Compound, Theory, Remark, "Log10 of the reaction probability per collision (100 °C, high-pressure limit)", "Log10 of the reaction probability per collision (200 °C, high-pressure limit)", "Log10 of the reaction probability per collision (300 °C, high-pressure limit)", "Log10 of the reaction probability per collision (400 °C, high-pressure limit)"
gas-phase proton-transfer reaction Ti(CH₃)Cl₃ + N₂H₄ → Ti(NH₂NH)Cl₃ + CH₄, transition-state theory with Eckart tunneling on ωB97M-V//ωB97X-D3(BJ), this method missed its lab check on rates, -9.8, -9.1, -8.5, -8.1
gas-phase ligand exchange Ru(MeCp)2 + Al(CH3)3 → Ru(MeCp)(CH3) + Al(MeCp)(CH3)2, transition-state theory with Eckart tunneling on ωB97M-V//ωB97X-D3(BJ), "not checked against measurements; in ωB97M-V at 300 °C it's limited by the products' separation, so only an upper bound; one step's saddle wasn't found in DFT", -39.7, -30.8, -25.0, -20.9